Calculated properties

Q: What does PBE give for Ir<sub>2</sub>PdCuB<sub>2</sub> (iridium palladium copper boride) in Cc?
A: The lattice constant a is 6.636 Å, the lattice constant b is 10.08 Å and the lattice constant c is 5.486 Å.

Q: What does PBE+D3(BJ) give for NbWSe<sub>2</sub>S<sub>2</sub> in Pm?
A: The lattice constant a is 5.704 Å, the lattice constant b is 3.294 Å, the lattice constant c is 6.374 Å, the density is 7.207 g/cm³, the mean distance to the nearest neighbour is 2.460 Å and the mean distance from S to its 3 nearest neighbours is 2.433 Å.

Q: What does PBE+D3(BJ) give for HfSe<sub>2</sub> (hafnium selenide) in P-3m1 (under -1.5% of biaxial strain in the (0001) plane)?
A: The lattice constant a is 3.660 Å and the lattice constant c is 6.113 Å.
In the lab, unstrained HfSe2 (hexagonal, P-3m1) shows a = 3.75 Å.

Q: What does PBE give for TiMo<sub>3</sub>CN in Imm2?
A: The lattice constant a is 4.260 Å, the lattice constant b is 4.280 Å, the lattice constant c is 8.068 Å, the density is 8.167 g/cm³, the mean distance to the nearest neighbour is 2.082 Å and the shortest distance between two atoms is 2.056 Å.

Task: estimate the r²SCAN result for a nitrogen substitutional on carbon (N<sub>C</sub>) in Si<sub>4</sub>GeC<sub>3</sub> in P-43m (8.33% N).
Answer: lattice constant a 4.650 Å, mean distance from the doped site to its 4 nearest neighbours 1.983 Å and change in volume per atom -0.650 %

Q: What does LDA give for a silicon substitutional on gallium (Si<sub>Ga</sub>) in ordered Ga<sub>0.5</sub>Al<sub>1.5</sub>O<sub>3</sub> in R3 (1 in 4)?
A: The lattice constant a is 4.793 Å, the lattice constant c is 13.00 Å, the mean distance from the doped site to its 6 nearest neighbours is 1.829 Å and the change in volume per atom is 0.430 %.

Task: estimate the LDA result for a cadmium substitutional on indium (Cd<sub>In</sub>) in corundum-type In<sub>2</sub>S<sub>3</sub> (25% Cd).
Answer: lattice constant a 6.517 Å, lattice constant c 17.53 Å, mean distance from the doped site to its 6 nearest neighbours 2.631 Å and change in volume per atom 0.083 %

Q: What does PBE give for In<sub>2</sub>GaAlO<sub>6</sub> (indium gallium aluminum oxide) in P-6m2?
A: The lattice constant a is 3.329 Å and the lattice constant c is 12.12 Å.

Q: What does PBEsol give for In<sub>2</sub>GaSb<sub>3</sub> (indium gallium antimonide) in P3m1?
A: The lattice constant a is 4.516 Å, the lattice constant c is 11.08 Å, the density is 5.637 g/cm³, the mean distance to the nearest neighbour is 2.735 Å and the shortest distance between two atoms is 2.652 Å.

Task: estimate the r²SCAN result for Nb<sub>3</sub>CN<sub>2</sub> in Amm2.
Answer: lattice constant a 2.864 Å, lattice constant b 2.988 Å and lattice constant c 15.51 Å

Task: estimate the PBEsol result for LaYNb<sub>2</sub>O<sub>8</sub> (lanthanum yttrium niobium oxide) in C2.
Answer: lattice constant a 7.112 Å, lattice constant b 11.15 Å and lattice constant c 5.107 Å

Q: What does PBEsol give for Y<sub>3</sub>InN<sub>4</sub> (yttrium indium nitride) in Pmmm?
A: The lattice constant a is 3.414 Å, the lattice constant b is 4.831 Å and the lattice constant c is 6.746 Å.